{"compound": "LiGaAlSbO6", "space_group": "Pna21", "method": "r2SCAN", "enthalpy of formation [eV atom⁻¹]": -2.23}
{"compound": "ZrAl2Si", "space_group": "I-4m2", "method": "r2SCAN", "calculated energy band gap [eV]": 0.00}
{"compound": "SrGeN2", "space_group": "I-42d", "method": "r2SCAN", "magnetization M [μ_B/atom]": 0.00}
{"compound": "Zr3Re2Si3C", "space_group": "P63/mcm", "system": "(21-30) facet", "method": "r2SCAN", "work function Φ [eV]": 4.39}
{"compound": "CaSi2Se5", "space_group": "Cmce", "method": "HSEsol", "mean atomic volume [Å^3/atom]": 27.8}
{"compound": "Ni3Al4O9", "space_group": "Cm", "system": "(001) facet", "method": "r2SCAN", "remark": "may be polar", "surface energy per unit area [J m-2]": 1.49}
{"compound": "RbBa4O4", "space_group": "P4/nmm", "method": "r2SCAN", "shear modulus μ [GPa]": 13, "elastic modulus [GPa]": 33}
{"compound": "BaIr2P2", "space_group": "P3221", "method": "r2SCAN+rVV10", "shear modulus μ [GPa]": 59, "elastic modulus [GPa]": 155}
{"compound": "AlO (aluminum monoxide)", "space_group": "P63/mmc", "method": "r2SCAN", "shear modulus μ [GPa]": 47, "elastic modulus [GPa]": 115}
{"compound": "LiCd2Al5Te10", "space_group": "P1", "method": "r2SCAN+rVV10", "enthalpy of formation [eV atom⁻¹]": -0.61}
{"compound": "Ba5Bi2S2", "space_group": "Cmc21", "system": "(131) surface", "method": "r2SCAN+rVV10", "surface energy per unit area [J m-2]": 0.49}
{"compound": "NdMo6As2S6", "space_group": "R-3", "method": "r2SCAN", "B_0 [GPa]": 82}
{"compound": "CsLiGa2Te2Se2", "space_group": "C2/m", "method": "r2SCAN+rVV10", "enthalpy of formation [eV atom⁻¹]": -0.90}
{"compound": "W3Re2C4", "space_group": "P63/mmc", "method": "r2SCAN", "shear modulus μ [GPa]": 290, "elastic modulus [GPa]": 704}
{"compound": "Mg3Se2S", "space_group": "Cmc21", "system": "(310) surface", "method": "r2SCAN+rVV10", "surface energy per unit area [J m-2]": 0.63}
{"compound": "Hf11ZrNi12", "space_group": "Imm2", "method": "r2SCAN", "magnetization M [μ_B/atom]": 0.00}